Computed values

Calculations on Br on O's site in β-Ga2O3 (C2/m) (charge +2, spin 1/2, on the O site with 3 Ga at a mean 1.91 Å, about C1 symmetry, nucleus: Ga with 6 O at 1.90 to 2.08 Å, 2.08 Å from the atom with the most spin) with HSE (remark: this charge is never the stable one) yield a ⁶⁹Ga quadrupole coupling constant of 13.8 MHz, an electric field gradient asymmetry parameter of 0.13, a spin-up minus spin-down electron count in the atom's Voronoi cell of -0.005 electrons, a s-projected spin magnetization within the atom's PAW sphere of -0.002 electrons, a PAW-sphere p spin population of the atom of -0.004 electrons and a N_d↑ − N_d↓ in the atom's PAW sphere of -0.001 electrons.
With r2SCAN on HSE06 geometries, we obtain for a pair made of S replacing N and Mn replacing Ga in α-GaN (charge +1, spin 2, about Cs symmetry, nucleus: Ga with 4 N at 1.93 to 1.96 Å, 3.28 Å from the atom with the most spin, mean of 2 alike) a ⁶⁹Ga quadrupole coupling constant of -5.82 MHz and a spin-up minus spin-down electron count in the atom's Voronoi cell of 0.012 electrons.